Calculated properties

At the r2SCAN level, an O atom (bonded to 1 In, 1 Ga and 2 Zn; to 1 Ga and 3 Zn without the defect; 2.83 Å from the defect) at an O vacancy (charge 0; the missing O was bonded to 2 Ga and 1 Zn; nearest metals Ga at 1.4 Å, Ga at 1.6 Å, Zn at 1.7 Å, Ga at 3.1 Å and Ga at 3.5 Å) in amorphous In-Ga-Zn-O (In:Ga:Zn = 1:1:4) (remark: such values missed their lab check; a learned potential made the glass) shows a C_Q(¹⁷O) of 3.25 MHz and a η$_{Q}$ of 0.36.
According to r2SCAN with HSE06 band edges + a polaron self-interaction correction, an Y atom occupying a Si lattice site (Y$_{\mathrm{Si}}$) in sinoite (disilicon dinitride oxide) (remark: less sure for a partly filled d or f shell; the host's gap may be too narrow; the carriers probably lie mostly on the host's atoms; this method missed its lab check) has a (-1/0) thermodynamic transition level above the valence band edge of 1.63 eV and a (-1/0) thermodynamic transition level below the conduction band edge of 4.98 eV.
At the LAK on r2SCAN geometries level, an H atom (neighbours Zn at 1.81 Å (which has 4 O); nearest O at 2.17 and 2.25 Å) with the most spin in its sphere at interstitial H (charge 0; as H on metal; nearest metals Zn at 1.8 Å, Zn at 2.3 Å, Zn at 2.4 Å, Ga at 2.7 Å and Ga at 2.8 Å) in amorphous Ga-Zn oxide (Ga:Zn = 1:2) (remark: a learned potential made the glass; the structure isn't a minimum in HSE06; this form is never the stable one in HSE06) shows a s-orbital spin population in the atom's PAW sphere of 0.262 electrons.
At the r2SCAN+rVV10//rev-vdW-DF2 level, the reaction CH3NH2* → CH2NH2* + H* on Si-terminated NiSi2(111) (remark: the same calculation in rev-vdW-DF2 missed its lab check) shows an activation energy from the adsorbed reactant of 2.21 eV and an apparent activation energy relative to the gas-phase reactant of 0.95 eV.
According to PBE0-D3(BJ)//ωB97X-D3(BJ), the gas-phase dissociative ionization e⁻ + GaH(OEt) → Ga(OEt)⁺ + H + 2 e⁻ (remark: not checked against measurements) has a thermodynamic energy threshold E$_{thr}$ at 0 K of 9.75 eV.
At the r2SCAN level, interstitial O diffusion in zincblende gallium arsenide in F-43m (path: the lowest for long-range travel, charge 0) (remark: this method missed its lab check) shows a lowest eigenvalue of the saddle-point elastic dipole tensor relative to the orientation-averaged ground state (positive for lattice expansion) of -3.0 eV, a middle principal value of the elastic dipole difference between the transition state and the orientational average of the ground state, positive for expansion of 1.4 eV and a ΔP$_{max}$, largest principal elastic dipole of the transition state after subtracting the orientation-averaged ground-state dipole (positive for dilatation of the crystal) of 1.8 eV.
At the r2SCAN+rVV10 level, the reaction Ru(tmm)(CO)3 → Ru(tmm)(CO)2* + CO (Ru(tmm)(CO)3 = tricarbonyl(trimethylenemethane)ruthenium) at a full inhibitor layer of (dimethylamino)trimethylsilane (bound by SiMe3(NMe2) + H* → SiC3H9* + C2H7N; 2.7 per nm²), less one molecule per cell, on amorphous WO$_{3}$ with an OH density of 4.1 nm⁻², as a model of native W oxide (1.46 nm² of surface per supercell) (remark: an unconfirmed saddle; one patch of a glass that a learned potential made) shows a Bader charge on the reacting O atom in the transition state of -0.92 e, a Bader charge on the reacting Ru atom in the transition state of 0.88 e and a Bader charge on the reacting C atom in the transition state of 1.13 e.
At the r2SCAN+rVV10 level, a ferroelectric Pca2_1 Hf$_{0.5}$Zr$_{0.5}$O$_{2}$(111) film sandwiched between Ru(0001) electrodes under short-circuit conditions (6 cation planes thick, ordered alloy, hcp Ru strained to fit the film, abrupt single-domain model, polarization counted from cubic fluorite, with 1/2 O removed for each outermost cation at its top interface, polarized away from the top interface) (remark: not checked against measurements) shows a P$_{z}$(film center)/P$_{z}$(bulk) of 114 %.